| formula | symmetry | case | method | result |
|---|---|---|---|---|
| Sc4IrNi2 | R-3m | neutral Sc vacancy (7-fold site), 28-atom cell | HSEsol | density of states within about 0.4 eV of the Fermi level 0.492 states/eV per atom |
| NiAs-type SnCu | P63/mmc | Pd substituting for Sn, 1 in 16 | PET-OMat-S (machine-learned potential) | substitution energy 0.18 eV |